HSE06 on r2SCAN+rVV10 geometries run on free-standing (-111) slab of monoclinic (P21/c) HfO2 with 3 cation layers, lateral cell dimensions optimized, as-cut areas used, no adsorbates (remark: not checked against measurements; the k-mesh can miss a band edge) finished: average ionization potential of the two surfaces = 7.61 eV, electron affinity E_vac − EC (avg. of both sides) = 2.13 eV, theoretical energy gap (counting any surface states) = 5.5 eV
one-shot HSE06 on r2SCAN+rVV10 orbitals and geometries run on a free-standing (100) film of 4 cation layers cut from monoclinic (P21/c) Hf0.5Zr0.5O2, Hf and Zr in alternate planes, bare (remark: this method missed its lab check; the k-mesh can miss a band edge) finished: depth of the bulk valence band maximum below the average of the two surface vacuum levels = 8.57 eV
r2SCAN+rVV10 run on a free-standing (011) film of 8 cation layers cut from polar orthorhombic (Pca21) ZrO2, polar axis c, with 3 HF taken up on each face per 38 Å² cell (remark: the same calculation in HSE06 missed its lab check; sensitive to the arrangement of H; the k-mesh can miss a band edge) finished: ionisation energy from the bulk band edge (polarisation's positive face) = 6.96 eV, bulk-referenced IP on the negative side of the polarization = 8.33 eV
r2SCAN+rVV10 run on freestanding anatase (I41/amd) TiO2 (001) slab with 6 cation layers, nothing adsorbed on either face (remark: not checked against measurements; the k-mesh can miss a band edge) finished: average ionization potential of the two surfaces = 6.80 eV, electron affinity E_vac − EC (avg. of both sides) = 4.60 eV, theoretical energy gap (counting any surface states) = 2.2 eV
one-shot HSE06 on r2SCAN+rVV10 orbitals and geometries run on C2/m β-Ga2O3 as a free-standing (-201) film of 6 cation layers, indexed on a 12.2 × 3.0 × 5.8 Å cell, 2×1 cell, with 2 × (O replaced by 2 F) on each face per 45 Å² cell (remark: not checked against measurements; the k-mesh can miss a band edge) finished: average ionization potential of the two surfaces = 9.38 eV, electron affinity E_vac − EC (avg. of both sides) = 4.98 eV, theoretical energy gap (counting any surface states) = 4.4 eV